Computed values

r2SCAN+rVV10 run on Si(111), with one H on each top Si atom, band of the antisymmetric deformation of CH3 bonded to N (mixed with the umbrella of CH3 bonded to N; the lower in wavenumber of 2 such; 3 modes per cell) at the reacting site after the step Si-H* + Hf(NEtMe)4 → Si-Hf(NEtMe)3* + HNEtMe, 1.2 nm² cell (remark: the product may have lower forms) finished: intensity-weighted band centre (harmonic) = 1437 1/cm, harmonic frequency of the deuterated isotopologue (D replacing H) = 1034 1/cm